Crystal, Space group, Functional, Bulk modulus [GPa]
Al5NP4, Imm2, GFN1-xTB (tight binding), 72